First-principles data

Task: estimate the r2SCAN on HSE06 geometries result for vanadium (V, which isn't a vacancy) on Ga's site in β-Ga2O3 (C2/m) (charge 0, spin 1, on the Ga site with 6 O at a mean 2.00 Å, about Cs symmetry, nucleus: Ga with 6 O at 1.94 to 2.08 Å, 3.05 Å from the atom with the most spin, mean of 2 alike) (remark: the isotropic part lacks core polarization; in a test radical the isotropic part was over 25% off the all-electron value).
Answer: ⁶⁹Ga isotropic hyperfine coupling 59.4 MHz and dipolar hyperfine coupling T(⁶⁹Ga) (A∥ = A_iso + 2T) 0.95 MHz